formula; symmetry; theory; remark; energy relative to the composition-weighted average of In5BAs6 and Ga5BAs6 in their Pm forms [meV per atom]
In4GaBAs6; No. 6; DFT (r2SCAN); doubtful: the cell and its end members may not have kept one structure; 13.81
In2Ga3BAs6; No. 6; DFT-PBEsol; doubtful: the cell and its end members may not have kept one structure; 17.61